rhombohedral KAl₃(SO₄)₂(OH)₆ in R3̄m, No. 166; r2SCAN; mean net atomic charge of K from Bader analysis: 0.88 e; mean net atomic charge of Al from Bader analysis: 2.61 e; mean net atomic charge of H from Bader analysis: 0.62 e; mean net atomic charge of S from Bader analysis: 4.11 e; mean net atomic charge of O from Bader analysis: -1.47 e
cubic KIrCl₆ in F4̄3m, No. 216; r2SCAN+rVV10; magnetization: 0.11 T; spin polarization ratio at the Fermi level: -100 %
monoclinic RbLiCdS₂ in C2/m, No. 12; r2SCAN+rVV10; nearest-neighbour bond length d(Li–S): 2.43 Å; nearest-neighbour bond length d(Cd–S): 2.52 Å; nearest-neighbour bond length d(Rb–S): 3.27 Å
triclinic C₁₄H₁₄Cl₂N₂O₄ in P1̄, No. 2; r2SCAN+rVV10; formation energy from the elements: -0.31 eV atom⁻¹